formula, symmetry, system, theory, remark, result
tetragonal SrTiO3, "I4/mcm, tetragonal", "Hg_Ti, charge -2, atom: Ti with 6 O at 1.80 to 2.03 Å, 3.9 Å from the defect", HSE06 ΔSCF on r²SCAN geometries, "such values missed their lab check, which had only other elements", core-level Ti 2p binding-energy shift (relative to the perfect crystal) -0.39 eV
trigonal YOF, -, Cr_Y, DD-RSH-CAM, -, "distance from the Cr atom to its nearest neighbour, O (charge +3) 1.58 Å; displacement of the Cr atom from the lattice site (charge +3) 0.78 Å; distance from the Cr atom to its nearest neighbour, O (charge +2) 1.63 Å; displacement of the Cr atom from the lattice site (charge +2) 0.74 Å; distance from the Cr atom to its nearest neighbour, O (charge +1) 1.75 Å; displacement of the Cr atom from the lattice site (charge +1) 0.65 Å"
hydroxyl-terminated wurtzite ZnO(0001) with bridging OH at a surface density of 5.6 nm⁻², -, "Si atom (bonded to 3 H and N) of intact adsorbed trisilylamine, coverage 0.92 × 10¹⁴ cm⁻²", r²SCAN on r²SCAN+rVV10 geometries, "the slab has an unscreened polarization field; at best metastable, as a reacted form is lower; a bond of the surface opens", "Bader charge of Si (ground state) 2.72 e; Bader charge of Si (with the core hole, counting its charge) 1.92 e; adsorbate's gain of Bader electrons with the core hole (which overstates the charge transfer) 0.27"
ordered Ga0.875Al0.125As, "F-43m, cubic", "Sr_Ga, ordered alloy, 24g site, CN = 4 (As), mean bond 2.46 Å", DFT-r2SCAN, -, "unpaired electrons (charge 0) 1; unpaired electrons (charge -1) 0.0; local moment on the Sr atom (charge 0, in its PAW sphere) 0.04 μB"